Simulation summary

The reaction C6H5FN* + H* → FC6H4NH2 at a full inhibitor layer of FC6H4NH2 (bound by FC6H4NH2 + OH* → C6H5NF* + H2O; 3.6 per nm²) on amorphous Al2O3 with 7.2 OH per nm² (1.11 nm² cell) was studied in transition-state theory on ωB97M-V//r2SCAN+rVV10 (remark: r2SCAN+rVV10 missed its lab check on layers' densities and losses; one patch of a glass that a learned potential made; the slab has a lower form), where its Arrhenius activation energy of the forward reaction (250 °C) equals 0.77 eV, its log10 of the rate constant of the forward reaction in s⁻¹ (250 °C) equals 5.4, its log10 of the reverse rate constant in s⁻¹ (250 °C) equals 6.3, its Arrhenius activation energy of desorption of the gaseous product (250 °C) equals 1.20 eV and its log10 of the rate constant of desorption of the gaseous product in s⁻¹ (250 °C) equals 6.9. The reaction CHO2* + H* → H2 + CO2* at a full inhibitor layer of HCOOH (bound by HCOOH + NH2* → CHO2* + NH3; 4.3 per nm²) on amorphous Si3N4, surface groups: 4.3 NH2/nm² + 4.3 NH/nm² (simulation cell cross-section 1.16 nm²) was studied in transition-state theory on ωB97M-V//r2SCAN+rVV10 (remark: r2SCAN+rVV10 missed its lab check on layers' densities and losses; its edge-sharing tetrahedra may be unusually reactive; one patch of a glass that a learned potential made; the slab has a lower form), where its Arrhenius activation energy of the forward reaction (250 °C) equals 3.74 eV, its log10 of the rate constant of the forward reaction in s⁻¹ (250 °C) equals -22.5 and its log10 of the reverse rate constant in s⁻¹ (250 °C) equals 4.4. Within transition-state theory on ωB97M-V//r2SCAN+rVV10, the reaction C2H2N3* + H* → triazole at a full inhibitor layer of 1,2,4-triazole (bound by triazole + OH* → C2H2N3* + H2O; 3.4 per nm²) on a-SiO2 with an OH site density of 4.1 sites/nm² (simulation cell cross-section 1.45 nm²) (remark: r2SCAN+rVV10 missed its lab check on layers' densities and losses; a lower path may exist; one patch of a glass that a learned potential made; the products lie above the transition state; the slab has a lower form) is found to have a Arrhenius activation energy of the forward reaction (250 °C) of 1.08 eV and a log10 of the rate constant of the forward reaction in s⁻¹ (250 °C) of 2.2. Within transition-state theory on r2SCAN+rVV10, the reaction C2F3O* → CF3* + CO* at a full inhibitor layer of CF3COOH (bound by CF3COOH → C2OF3* + O* + ½ H2; 3.4 per nm²) on clean (110) facet of W (simulation cell cross-section 1.48 nm²) (remark: this method missed its lab check on layers' densities and losses) is found to have a Arrhenius activation energy of the forward reaction (250 °C) of 1.88 eV, a log10 of the prefactor of the forward reaction in s⁻¹ (250 °C) of 13.3, a log10 of the rate constant of the forward reaction in s⁻¹ (250 °C) of -4.8 and a log10 of the forward rate per site in s⁻¹, ignoring the reverse reaction (250 °C) of -4.8. Within transition-state theory on optB88-vdW//r2SCAN+rVV10, the reaction C2H5O* → C2H4 + O* + H* at a full inhibitor layer of ethanol (bound by EtOH + OH* → C2H5O* + H2O; 4.5 per nm²) on hydroxylated m-ZrO2(-111) surface (4.5 bridging OH/nm²) (simulation cell cross-section 1.33 nm²) (remark: r2SCAN+rVV10 missed its lab check on layers' densities and losses) is found to have a Arrhenius activation energy of the forward reaction (250 °C) of 1.67 eV, a log10 of the rate constant of the forward reaction in s⁻¹ (250 °C) of -3.2, a log10 of the reverse rate constant in s⁻¹ (250 °C) of 4.5, a Arrhenius activation energy of desorption of the gaseous product (250 °C) of 0.29 eV and a log10 of the rate constant of desorption of the gaseous product in s⁻¹ (250 °C) of 12.9. Within transition-state theory on rev-vdW-DF2//r2SCAN+rVV10, the reaction CH3S* → CH3* + S* at a full inhibitor layer of methanethiol (bound by MeSH → CH3S* + ½ H2; 6.1 per nm²) on clean (111) facet of Cu (simulation cell cross-section 1.48 nm²) (remark: r2SCAN+rVV10 missed its lab check on layers' densities and losses) is found to have a Arrhenius activation energy of the forward reaction (250 °C) of 1.23 eV, a log10 of the rate constant of the forward reaction in s⁻¹ (250 °C) of 0.9 and a log10 of the forward rate per site in s⁻¹, ignoring the reverse reaction (250 °C) of 0.9.